Calculated properties

SCAN run on Cd4Se3Te (Cm), +1.12% shear strain between [010] and [100] finished: electron effective mass m* = 0.08 m0
HSE06@PBE run on GeO8SiZr2 (Pmmm, #47) finished: calculated electronic band gap = 3.29 eV